Task: estimate the HSE06 on r2SCAN geometries result for an In atom (bonded to 5 O; to 6 O without the defect; 2.35 Å from the defect) at an O vacancy (charge 0; the missing O was bonded to 2 In and 1 Ga; nearest metals In at 1.7 Å, In at 2.3 Å, Ga at 2.4 Å, Ga at 3.1 Å and Zn at 3.5 Å) in a-In–Ga–Zn–O with cation ratio In:Ga:Zn = 3:1:2 (remark: such values missed their lab check, which had only other elements; a learned potential made the glass; it may ionize in a larger cell).
Answer: ¹¹⁵In C_Q -285 MHz

Q: What does r2SCAN+rVV10//rev-vdW-DF2 give for the (201) face of hafnium silicide (HfSi) (#62) (outer planes as cut: Si/HfSi/Hf/Hf at depths of 0.0/0.6/1.2/1.4 Å, axes: 6.9 × 3.8 × 5.2 Å) (remark: not checked against measurements)?
A: The γ_surf is 2.65 J/m².

Q: What does a collision-limit estimate on CCSD(T)//PBE0-D3(BJ) give for the gas-phase reaction SiCl3(hfac) → SiCl3 + hfac (hfac: hexafluoroacetylacetonato) (remark: not checked against measurements)?
A: The upper-limit estimate of log10(k_∞ / s⁻¹) at T = 200 °C is -25.4, the upper-limit estimate of log10(k_∞ / s⁻¹) at T = 300 °C is -17.3 and the upper-limit estimate of log10(k_∞ / s⁻¹) at T = 400 °C is -11.6.

Q: What does PBEsol on HSE06 geometries give for a Cr atom occupying a Si lattice site in alpha-quartz SiO₂ (#154) (charge -2, spin 2, about C2 symmetry, nucleus: O with 2 Si at 1.60 to 1.63 Å, 3.47 Å from the atom with the most spin, mean of 2 alike)?
A: The isotropic part of the ¹⁷O hyperfine tensor is -0.49 MHz, the ¹⁷O axial hyperfine parameter b with A∥ = a + 2b is -0.26 MHz, the quadrupolar coupling constant χ of oxygen-17 is -5.11 MHz and the integrated spin magnetization in the atom's Voronoi volume is 0.006 electrons.

Q: What does ωB97M-V//r2SCAN+rVV10 give for the reaction Hf* + 4 F* + 3 H(Me2amd)(g) → Hf vacancy + HfF(Me2amd)3(g) + 3 HF(g) (Me2amd = N,N'-dimethylacetamidinate) at a top Hf atom (originally bonded to already come out onto the surface, 6.3 Å from its site, and has 6 F) on HfO₂(1̄11) (monoclinic, fluorinated surface, 18.3 F/nm²) (rebuilt surface structure, A_cell = 1.31 nm²) (remark: r2SCAN+rVV10 missed its lab check on which materials etch; the surface has many rebuilt forms, and lower ones may exist; the surface is metastable, as it has a lower form)?
A: The overall reaction energy per atom removed is 4.03 eV.

Task: estimate the RPBE//rev-vdW-DF2 result for the surface reaction MoF₄_ads → MoF₃_ads + F_ads on single-crystal Mo(110) (remark: this method puts whole depositions too far uphill).
Answer: Δ_rE for separately adsorbed species -0.23 eV

Q: What does ωB97M-V//ωB97X-D3(BJ) give for the reaction TeO₂F⁺(g, rearranged) → TeOF⁺(g) + O(g) (remark: not checked against measurements)?
A: The dissociation energy D_0 is 2.02 eV.

Task: estimate the PBEsol ΔSCF on r2SCAN+rVV10 geometries result for a surface Ga atom (bonded to 5 O; 1.8 Å below the surface's top heavy atom) of amorphous InGaZnO4 with 6.9 OH per nm² (remark: its lab check passed, but had no case like this; one small patch, and a learned potential made the glass; the surface is metastable, as it has a lower form).
Answer: ΔE_B(Ga 2p3/2) relative to the substrate line 0.55 eV

Q: What does binary-encounter-Bethe (BEB) theory on Hartree-Fock orbitals with an ωB97M-V threshold give for gaseous Ge(OH)3 (name: trihydroxogermanium) (remark: not checked against measurements)?
A: The 70 eV total electron ionisation (EI) cross-section is 7.78 Å², the 100 eV total electron ionisation (EI) cross-section is 7.92 Å², the 200 eV total electron ionisation (EI) cross-section is 6.70 Å², the 500 eV total electron ionisation (EI) cross-section is 4.14 Å² and the 1000 eV total electron ionisation (EI) cross-section is 2.56 Å².

Task: estimate the ωB97M-V/C-PCM//B3LYP-D4 result for Si-Si bond cleavage in SiH₂(SiH₃)-SiH₃ (a cluster model of silicon) by OH⁻ in aqueous solution (1 M etchant, 3 more waters treated explicitly, associative channel) (remark: this method missed its lab check).
Answer: free energy of the pre-reaction complex with respect to the isolated reactants at 25 °C 38.8 kJ/mol, ΔG of TS1 for Si-O bond formation at 25 °C with respect to the separate reactants 40.8 kJ/mol, free energy of intermediate 1 (adduct) at 25 °C with respect to the separated reactants 28.8 kJ/mol, ΔG‡ of TS2 (Si–Si scission, 25 °C) measured from the separated reactants 46.0 kJ/mol, second-intermediate free energy referenced to the free reactants (bond broken, entering group bonded to the centre, 25 °C) 30.8 kJ/mol and Gibbs free energy change from the separated reactants to the product complex at 25 °C -63.2 kJ/mol

Task: estimate the DD-RSH-CAM result for N on O's site in bixbyite In2O3 (Ia-3) (remark: the host's gap may be too wide; this method missed its lab check).
Answer: E(+2/+3) - E_VBM 2.28 eV, E_CBM - E(+2/+3) 1.39 eV, E(-1/0) - E_VBM 2.90 eV and E_CBM - E(-1/0) 0.77 eV

Q: What does scalar-relativistic r2SCAN give for an isolated neutral Be–Kr atom pair (lowest-energy state found, separate α and β spatial orbitals)?
A: The 2M_S at R = 0.35 Å is 2, the 2M_S at R = 0.4 Å is 2, the 2M_S at R = 0.45 Å is 2, the 2M_S at R = 0.5 Å is 2, the 2M_S at R = 0.6 Å is 2 and the 2M_S at R = 0.7 Å is 0.00.

Q: What does r2SCAN+rVV10//rev-vdW-DF2 give for CH₃ on Si-terminated CoSi₂(111) (remark: the same calculation in rev-vdW-DF2 missed its lab check on binding energies)?
A: The harmonic Gibbs free energy of adsorption at 10 Pa and 200 °C is -1.08 eV, the harmonic Gibbs free energy of adsorption at 10 Pa and 300 °C is -0.85 eV and the harmonic Gibbs free energy of adsorption at 10 Pa and 400 °C is -0.61 eV.

Q: What does transition-state theory on optB88-vdW//r2SCAN+rVV10 give for the reaction Ru(tmm)(CO)3 → C7H5O3Ru* + H* (by C-H scission; Ru(tmm)(CO)3 = tricarbonyl(trimethylenemethane)ruthenium) at a full inhibitor layer of ethanol (bound by EtOH → C2H5O* + ½ H2; 6.7 per nm²), less one molecule per cell, on bare (110) face of tungsten (1.48 nm² slab cell, gas phase at 10 Pa) (remark: not checked against measurements; assumes that the H is carried off; other bonds change too; the inhibitors move aside, over an unknown barrier; the reference layer relaxed to a lower form; with estimated vibrations)?
A: The log10 of the net rate per site in s⁻¹ at 150 °C, ignoring competing reactions is -7.6, the log10 of the net rate per site in s⁻¹ at 250 °C, ignoring competing reactions is -6.8 and the log10 of the net rate per site in s⁻¹ at 350 °C, ignoring competing reactions is -6.2.

Task: estimate the PBEsol on rescaled r2SCAN geometries result for a freestanding (111) thin film (t = 0.95 nm) of Au (#225) (4-atomic-layer-thick film).
Answer: N(E_F) 0.301 states/(eV atom)

Q: What does HSE06 hybrid DFT give for Si on Al's site next to a vacancy of Al in wurtzite AlN (P63mc) (in its lowest form at each charge) (remark: not checked against measurements)?
A: The (0/-1) charge transition level above the VBM at -1.5% hydrostatic volume change is 2.017 eV, the (0/-1) charge transition level above the VBM at +1.5% hydrostatic volume change is 1.995 eV, the ε(0/-1) − E_VBM at -2% biaxial (001) strain is 2.226 eV, the ε(0/-1) − E_VBM at +2% biaxial (001) strain is 1.752 eV, the (0/-1) charge transition level above the VBM at -1% strain under uniaxial stress along [100], most favorable defect orientation is 2.044 eV and the (0/-1) charge transition level above the VBM at +1% strain under uniaxial stress along [100], most favorable defect orientation is 1.965 eV.

Task: estimate the RPBE//rev-vdW-DF2 result for the net reaction Ni(PF₃)₄(g) + Si₂H₆(g) = NiSi₂(s) + 4PF₃(g) + 3H₂(g) (remark: this method missed its lab check, putting depositions too far uphill).
Answer: reaction energy (electronic) 0.38 eV, Gibbs reaction energy at 200 °C, all gases at 1 bar each -3.13 eV, Gibbs reaction energy at 300 °C, all gases at 1 bar each -3.78 eV and Gibbs reaction energy at 400 °C, all gases at 1 bar each -4.42 eV

Task: estimate the PBE0-D3(BJ)//ωB97X-D3(BJ) result for the gas-phase dissociative ionization e⁻ + AlCl(NH3) → AlCl⁺ + NH3 + 2 e⁻ (remark: not checked against measurements).
Answer: thermochemical onset at 0 K 9.64 eV

Q: What does ωB97M-V//r2SCAN+rVV10 give for the reaction Al* + TaCl5(g) → [1 Ta in Al's place, with 2 Cl adsorbed]* + AlCl3(g) at a top Al atom (originally bonded to 3 O) on pristine α-Al₂O₃(0001) (1.37 nm² surface cell) (remark: not checked against measurements)?
A: The reaction energy of the conversion is -2.29 eV.

Task: estimate the rev-vdW-DF2 result for the elementary step CH₃CNCH* → CH₃CNC* + H* on the Ni-terminated (100) surface of δ-Ni₂Si (axes b < a < c).
Answer: C-H separation at the saddle point for the dissociating bond 1.68 Å, ν‡ (magnitude of the imaginary frequency, fixed slab) 670 cm⁻¹, transition-state net Bader charge of the adsorbate -0.60 e and ZPE(TS) − ZPE(reactant state) -0.15 eV

Task: estimate the ωB97M-V//ωB97X-D3(BJ) result for gaseous IrHCl (name: chlorohydridoiridium).
Answer: ΔE_elec (quartet − doublet) 0.24 eV

Q: What does PBE0-D3(BJ) give for the gas-phase reaction Fe(CO)4(N2) → Fe(CO)3(N2) + CO?
A: The interatomic distance from iron to the carbon atom of the leaving ligand in the reactant is 1.797 Å, the total Wiberg-Mayer bond order to the leaving ligand is 0.76, the relaxed force constant (1/compliance constant) of the scissile bond is 272 N/m, the sum of Bader atomic charges over the leaving ligand in the reactant is -0.18 e and the bond snapping energy (electronic, unrelaxed fragments) is 212 kJ/mol.

Task: estimate the optB86b-vdW on r2SCAN geometries result for Ru diffusion by exchange with a vacancy in Cu (#225) (on the Cu sublattice, in a pair with one Cu vacancy) (remark: the same calculation in r2SCAN missed its lab check on differences between solutes).
Answer: activation energy of diffusion with equilibrium vacancies 2.32 eV and activation energy of diffusion at a fixed vacancy concentration 1.18 eV

Task: estimate the scalar-relativistic r2SCAN result for an isolated pair of neutral S and Mn atoms (lowest electronic state found, spin-unrestricted).
Answer: total spin squared ⟨S²⟩ at an interatomic distance of 0.2 Å 0.77, total spin squared ⟨S²⟩ at an interatomic distance of 0.25 Å 0.77, total spin squared ⟨S²⟩ at an interatomic distance of 0.3 Å 0.77, total spin squared ⟨S²⟩ at an interatomic distance of 0.35 Å 0.76, total spin squared ⟨S²⟩ at an interatomic distance of 0.4 Å 3.75 and total spin squared ⟨S²⟩ at an interatomic distance of 0.45 Å 3.75

Q: What does r2SCAN+rVV10 give for wurtzite Al0.67Sc0.33N with Y on 8.33% of the cation sites ((0001) film at -3% biaxial strain, one quasi-random Al28Sc16Y4N48 cell)?
A: The mean Z* of N normal to the c axis is -2.83 e and the mean c-axis Born effective charge of N is -2.93 e.

Task: estimate the r2SCAN + Boltzmann transport with a constant mean free path result for intermetallic LuAg₄ (#87) (at the r2SCAN equilibrium geometry) (remark: this method missed its lab check).
Answer: single-band carrier concentration at 295 K from the absolute value of the mean R_H 2.90 ×10²² cm⁻³ and ratio of Hall mobility to mean free path (in nm) at 295 K 1.37 cm2/V·s

Task: estimate the r2SCAN+rVV10//rev-vdW-DF2 result for the reaction AlCl2* → AlCl* + Cl* on Ni(111) (remark: this method puts whole depositions too far uphill).
Answer: Δ_rE for separately adsorbed species -0.31 eV

Q: What does transition-state theory on rev-vdW-DF2//r2SCAN+rVV10 (no better than guessing on published processes) give for the initial uptake of methoxo(methyl)bis(methylcyclopentadienyl)hafnium with no inhibitor on bare Cu(111) versus AlN(0001), with NH2 on three in four of the top Al atoms and NH3 on the rest (precursor at 10 Pa) (remark: this method missed its lab check on sticking probabilities; first steps on ideal surfaces, not a film's selectivity; the limits are for a further step that takes 1 s or no time; this approach missed its lab check on selectivity; uptake on AlN is rough; uptake on Cu(111) may be too high)?
A: The minimum log10 ratio of the uptake rate on Cu(111) to that on AlN at 150 °C is 11.7, the minimum log10 ratio of the uptake rate on Cu(111) to that on AlN at 250 °C is 9.3, the minimum log10 ratio of the uptake rate on Cu(111) to that on AlN at 350 °C is 7.8, the upper limit of log10(R_Cu(111)/R_AlN) for uptake at 150 °C is 19.9, the upper limit of log10(R_Cu(111)/R_AlN) for uptake at 250 °C is 16.0 and the upper limit of log10(R_Cu(111)/R_AlN) for uptake at 350 °C is 13.4.

Q: What does r2SCAN+rVV10 give for the reaction Ru(chd)(CO)3 → Ru(chd)(CO)2* + CO* (Ru(chd)(CO)3 = tricarbonyl(1,3-cyclohexadiene)ruthenium) at a full inhibitor layer of butanal (bound by butanal → C4H7O* + ½ H2; 3.8 per nm²) on bare (0001) face of ruthenium (1.57 nm² supercell) (remark: not checked against measurements; a product has no bond to the surface, and might desorb)?
A: The reaction energy with the products still adsorbed, referenced to the separated reactants is -1.04 eV.

Task: estimate the B3LYP-D4/C-PCM result for the third transition state in the aqueous cleavage of the Si-Si bond of Si(OH)2-Si on an edge of a ten-atom cage cut from silicon and capped with H, as on a (100) face (a cluster model of silicon) by F⁻ (3 further explicit waters, etchant at 1 mol/L, associative path; at this point: H transfer).
Answer: length of the Si–Si bond to the leaving group 4.163 Å and magnitude of the imaginary vibrational frequency 1216 cm⁻¹

Q: What does LAK give for zirconium tin sulfide (Zr₅Sn₃S) (#193) (at the r2SCAN equilibrium geometry)?
A: The (ρ₀λ)_a, constant mean free path is 44.4 ×10⁻¹⁶ Ω m², the resistivity–mean free path product for transport along c, constant-λ approximation is 18.8 ×10⁻¹⁶ Ω m² and the ρλ product (constant mean free path, from the direction-averaged conductivity) is 30.5 ×10⁻¹⁶ Ω m².

Task: estimate the HISS result for defect complex of Sn_In and H near the interface of amorphous HfO₂ on amorphous In₂O₃ (6.6 Å deep in a-In₂O₃, measured from interface 1) (remark: one site in one model; not checked against measurements).
Answer: passivation reaction energy referenced to H₂ molecules, with the Fermi level at mid-gap of amorphous In₂O₃ (negative = exothermic) -2.96 eV